Computed values

| Compound | Space group | Case | Theory | Result |
|---|---|---|---|---|
| TaRuAgO6 | P312 | - | HSE06 | maximum atom-resolved spin moment 1.974 μ_B |
| ScNiO3 | Pnma | spins alternating (110) planes | PBEsol | maximum atom-resolved spin moment 0.002 μ_B; total energy relative to the FM-initialised calculation 21.06 meV per Ni atom |